DFT results

Formula & Symmetry & Theory & Result \\
\hline
Sc$_5$O$_7$ & C2/m & r2SCAN meta-GGA & crystallographic density D$_x$ 4.27 g/cc; decomposition energy (negative if stable) 57 meV per atom; crystal binding energy relative to isolated atoms 7.03 eV atom⁻¹; total DOS at the Fermi energy 0.12 per eV per atom \\
Ni6ZnGa5 & P-3m1 & r2SCAN meta-GGA & crystallographic density D$_x$ 8.93 g/cc; decomposition energy (negative if stable) 29 meV per atom; crystal binding energy relative to isolated atoms 3.99 eV atom⁻¹; total DOS at the Fermi energy 0.44 per eV per atom \\
Ni$_{23}$Ge$_6$Se$_4$ & C222 & r²SCAN+rVV10 & crystallographic density D$_x$ 8.56 g/cc; decomposition energy (negative if stable) 21 meV per atom; crystal binding energy relative to isolated atoms 4.76 eV atom⁻¹; total DOS at the Fermi energy 0.38 per eV per atom \\
Rh5AgIn6 & Pmmm & r²SCAN+rVV10 & crystallographic density D$_x$ 10.84 g/cc; decomposition energy (negative if stable) 51 meV per atom; crystal binding energy relative to isolated atoms 4.41 eV atom⁻¹; total DOS at the Fermi energy 0.31 per eV per atom \\
Rh$_2$BiTe$_3$ & P-3m1 & r²SCAN+D4 & crystallographic density D$_x$ 9.00 g/cc; decomposition energy (negative if stable) 60 meV per atom; total DOS at the Fermi energy 0.18 per eV per atom \\
Bi$_5$Th$_2$Li$_{17}$Te$_5$ & P3m1 & r²SCAN+rVV10 & crystallographic density D$_x$ 5.24 g/cc; decomposition energy (negative if stable) 69 meV per atom; crystal binding energy relative to isolated atoms 3.13 eV atom⁻¹ \\
Zr3O & C2/m & r2SCAN meta-GGA & crystallographic density D$_x$ 6.71 g/cc; decomposition energy (negative if stable) 114 meV per atom; crystal binding energy relative to isolated atoms 6.38 eV atom⁻¹; total DOS at the Fermi energy 0.68 per eV per atom \\
ordered MgSe$_{0.5}$S$_{0.5}$ & Pnma & SCAN & crystallographic density D$_x$ 2.66 g/cc \\